Simulation summary

When the initial uptake of methoxo(methyl)bis(methylcyclopentadienyl)hafnium with no inhibitor on OH-terminated Cu2O(100) (5.6 bridging groups per nm², a model for native Cu oxide) relative to OH-terminated amorphous SiO2 (4.1 groups per nm²) (precursor pressure at the surface 10 Pa) is calculated with transition-state theory on optB88-vdW//r²SCAN+rVV10 (no better than guessing on published processes) (remark: r2SCAN+rVV10 missed its lab check on sticking probabilities; first steps on ideal surfaces, not a film's selectivity; one patch of a glass that a learned potential made; the reference surface relaxed to a lower form; the slab has a lower form; this approach missed its lab check on selectivity), the log10 of the uptake rate on oxidised Cu over that on SiO2 (150 °C) is -2.0, the log10 of the uptake rate on oxidised Cu over that on SiO2 (250 °C) is -3.2 and the log10 of the uptake rate on oxidised Cu over that on SiO2 (350 °C) is -4.0.